Calculated properties

RPBE ΔSCF on r2SCAN+rVV10 geometries run on clean Pd(111), surface Pd atom (bonded to 9 Pd, and to F of the adsorbate; level with the adsorbate-free surface's top heavy atom; one of 6 alike) beside reacted XeF2 (split into Xe (on Pd) and 2 × F (on Pd)), 0.95 nm⁻² coverage (remark: its lab check passed, but had no case like this; other products may be lower) finished: Pd 3d5/2 core-level binding energy relative to E_F (calibrated against one experimental peak) = 334.79 eV, Pd 3d5/2 BE shift from the substrate signal = -0.29 eV